Simulation summary

* •Si≡O3 defect near the SiO2/Si(001) interface, 3.1 Å into the amorphous SiO2 from interface 1, total charge 0, reaction: Si• + H2 → Si-H + H: r²SCAN+rVV10 (remark: one path at one site in one model; an end point may not be fully relaxed; the same calculation in HSE06 missed its lab check) energy change from the isolated neutral dangling bond and gaseous H2 to the initial state -0.12 eV, saddle-point energy relative to the neutral dangling bond and H2 at infinite separation 0.34 eV, E(separated products) − E(separated reactants) 0.36 eV
* an N dangling bond (backed by three Al) near the interface of Al2O3 on Al0.25Ga0.75N(0001), 1.1 Å into the Al0.25Ga0.75N from interface 2, the N face, (000-1), of Al0.25Ga0.75N against Al2O3, total charge 0, reaction: N• + H2 → N-H + H: LC-ωPBE (remark: one path at one site in one model; the start was held apart, and is no minimum; the H2 is bound to the site; the released atom ends up bonded, not free; not checked against measurements) energy change from the isolated neutral dangling bond and gaseous H2 to the initial state 0.72 eV
* dangling bond on an N atom bonded to two Si, near Si3N4/polar-GaN interfaces, 5.5 Å into the amorphous Si3N4 from interface 1, the Ga face, (0001), of GaN against Si3N4, total charge 0, reaction: N• + H2 → N-H + H: RPBE (remark: one path at one site in one model; the released atom ends up bonded, not free; the start is hardly a minimum; not checked against measurements) energy change from the isolated neutral dangling bond and gaseous H2 to the initial state 1.47 eV
* Si DB with two Si and one O nearest neighbours near the interface of Si(001)/SiO2/HfO2:La, 0.4 Å into the Si from interface 4, the lower (001) face of Si against SiO2, total charge 0, reaction: Si• + H2 → Si-H + H: LC-ωPBE (remark: one path at one site in one model; the released atom ends up bonded, not free; the same calculation in HSE06 missed its lab check) energy change from the isolated neutral dangling bond and gaseous H2 to the initial state 0.02 eV, saddle-point energy relative to the neutral dangling bond and H2 at infinite separation 1.05 eV, relative energy of the final state (zero: separated neutral dangling bond and H2 gas molecule) -0.70 eV, E(separated products) − E(separated reactants) 0.77 eV
* unsaturated bond on a Si atom bonded to three other Si atoms, close to the interface of HfO2 on Si(001), 0.7 Å into the Si from interface 2, the lower (001) face of Si against HfO2, total charge 0, reaction: Si• + H2 → Si-H + H: HISS (remark: one path at one site in one model; the bonds that change differ from those named; the released atom ends up bonded, not free; the same calculation in HSE06 missed its lab check) energy change from the isolated neutral dangling bond and gaseous H2 to the initial state 0.03 eV, saddle-point energy relative to the neutral dangling bond and H2 at infinite separation 0.89 eV, relative energy of the final state (zero: separated neutral dangling bond and H2 gas molecule) 0.00 eV, E(separated products) − E(separated reactants) 1.02 eV
* dangling bond of Si3≡C• type near the SiO2/4H-SiC(11-20) interface, 0.8 Å into the 4H-SiC from interface 1, total charge 0, reaction: C• + H2 → C-H + H: HISS (remark: one path at one site in one model; the same calculation in HSE06 missed its lab check) energy change from the isolated neutral dangling bond and gaseous H2 to the initial state 0.21 eV, saddle-point energy relative to the neutral dangling bond and H2 at infinite separation 0.65 eV, relative energy of the final state (zero: separated neutral dangling bond and H2 gas molecule) 0.08 eV, E(separated products) − E(separated reactants) 0.03 eV
* unsaturated bond on a Si atom bonded to three other Si atoms, close to the interface of Si2N2O on Si(001), 1.0 Å into the Si from interface 2, total charge 0, reaction: Si• + H2 → Si-H + H: HSE06 (remark: one path at one site in one model; the released atom ends up bonded, not free; an end point may not be fully relaxed; this method missed its lab check) energy change from the isolated neutral dangling bond and gaseous H2 to the initial state 0.63 eV, saddle-point energy relative to the neutral dangling bond and H2 at infinite separation 1.46 eV, E(separated products) − E(separated reactants) 1.24 eV
* Ge dangling bond backed by two Si and one Ge near the interface of SiO2 on relaxed Si0.75Ge0.25(001), 1.4 Å into the Si0.75Ge0.25 from interface 1, total charge 0, reaction: Ge• + H2 → Ge-H + H: LC-ωPBE (remark: one path at one site in one model; the released atom ends up bonded, not free; an end point may not be fully relaxed; the reactants have a lower arrangement; the same calculation in HSE06 missed its lab check) energy change from the isolated neutral dangling bond and gaseous H2 to the initial state 0.31 eV
* threefold-coordinated Ge with a dangling bond, bonded to two Ge and one Si, near the interface of SiO2 on strain-relaxed Si0.25Ge0.75(001), 0.5 Å into the Si0.25Ge0.75 from interface 2, total charge 0, reaction: Ge• + H2 → Ge-H + H: r2SCAN (remark: one path at one site in one model; the released atom ends up bonded, not free; the same calculation in HSE06 missed its lab check) energy change from the isolated neutral dangling bond and gaseous H2 to the initial state -0.02 eV, E(separated products) − E(separated reactants) 1.47 eV
* a Ge dangling bond (backed by three Ge) near the interface of GeO2 on Ge(001) (model 2), 0.2 Å into the Ge from interface 2, total charge 0, reaction: Ge• + H2 → Ge-H + H: r2SCAN (remark: one path at one site in one model; the released atom ends up bonded, not free; not checked against measurements) energy change from the isolated neutral dangling bond and gaseous H2 to the initial state 0.17 eV, saddle-point energy relative to the neutral dangling bond and H2 at infinite separation 1.59 eV, relative energy of the final state (zero: separated neutral dangling bond and H2 gas molecule) 0.32 eV, E(separated products) − E(separated reactants) 1.64 eV
* a Ga dangling bond (backed by three As) near the interface of HfO2 on GaAs(110), 1.0 Å into the GaAs from interface 2, the lower (110) face of GaAs against HfO2, total charge 0, reaction: Ga• + H2 → Ga-H + H: RPBE (remark: one path at one site in one model; the released atom ends up bonded, not free; not checked against measurements) energy change from the isolated neutral dangling bond and gaseous H2 to the initial state 0.61 eV, saddle-point energy relative to the neutral dangling bond and H2 at infinite separation 1.13 eV, relative energy of the final state (zero: separated neutral dangling bond and H2 gas molecule) 0.84 eV, E(separated products) − E(separated reactants) 1.82 eV
* an N dangling bond (backed by three Ga) near the interface of SiO2 on GaN(1-100), 0.8 Å into the GaN from interface 1, total charge 0, reaction: N• + H2 → N-H + H: r2SCAN (remark: one path at one site in one model; not checked against measurements) energy change from the isolated neutral dangling bond and gaseous H2 to the initial state 0.19 eV, saddle-point energy relative to the neutral dangling bond and H2 at infinite separation 0.26 eV, E(separated products) − E(separated reactants) -0.25 eV